DFT results

Calculations on a GaSrSi(11-20) slab (P-6m2) (d_slab = 4.2 Å) with HSE12s yield a vacuum work function of 3.48 eV.